| compound | case | method | remark | activation energy relative to the separately adsorbed reactants [eV] |
|---|---|---|---|---|
| reaction IrCp(CO)2* + H* → Ir(CO)2* + CpH* on Ir(100) | - | rev-vdW-DF2 | this method missed its lab check; an adsorbate's ring lies on the surface, and has nearly left its metal; the path may rise further; only an estimate, as no saddle converged | 1.13 |
| surface reaction Al(CH3)3F(ads) + MoF5(ads) → Al(CH3)2F(ads) + Mo(CH3)F5(ads) on Mo(111) | - | r2SCAN+rVV10//rev-vdW-DF2 | the same calculation in rev-vdW-DF2 missed its lab check; only an estimate, as no saddle converged; further bonds break past the saddle | 1.85 |
| the reaction Ru(C2H5)Cp(CO)2* + O* → Ru(C2H5)(CO)2* + cyclo[CH(O)CHCHCHCH]* on Ru(0001) precovered with 7.5 O per nm² | 1.59 nm² cell | rev-vdW-DF2 | this method missed its lab check on clean surfaces' barriers; an adsorbed state may be short-lived; the barrier may be far too high, as the path may not begin at the reactant's lowest pose; the barrier may be too low, as DFT didn't follow the whole path; DFT didn't follow the whole path | 3.03 |
| surface reaction Al(CH3)3Cl(ads) + Rh(CO)2(ads) → Al(CH3)2Cl(ads) + Rh(CH3)(CO)2(ads) on Rh(100) | - | r2SCAN+rVV10//rev-vdW-DF2 | the same calculation in rev-vdW-DF2 missed its lab check; the path may rise further; a lower minimum lies just before the saddle; only an estimate, as no saddle converged; further bonds break past the saddle | 0.26 |
| ZrCl4* + AlI3* → AlClI3* + ZrCl3* over Al-terminated ZrAl3(110) in the D0_23 structure | - | r2SCAN+rVV10//rev-vdW-DF2 | the same calculation in rev-vdW-DF2 missed its lab check; a lower path, on which other bonds change too, may exist; a much lower path may exist; further bonds break past the saddle | 2.45 |